Crystal & Symmetry & Case & Theory & Remark & Result \\
\hline
BiLi$_3$O$_4$ & No. 121 & - & RPA@r2SCAN & doubtful: it includes the strain energy of another functional's geometry & formation energy -1.66 eV per atom \\
PbBaCl$_4$ & No. 123 & - & LDA & - & volume 28.0 Å³ per atom \\
cubic silver(I) phosphate & - & ε_[001] = +0.8%, uniaxial & MACE-MPA-0 (machine-learned potential) & - & energy relative to the unstrained cell 0.122 meV/atom; uniaxial stress, positive in tension 0.338 GPa \\
CuNiRh$_4$ & No. 156 & ε_[0001] = -0.8%, uniaxial & GGA-PBEsol & - & mean transverse strain 0.234 % \\